First-principles data

AgBi2Te4 [P-1] | r2SCAN+rVV10 | average volume per atom 31.8 Å3/atom
MgGeO2(OH)2 [P2_1] | HSE06+D3 | net spin moment 0.00 μB per atom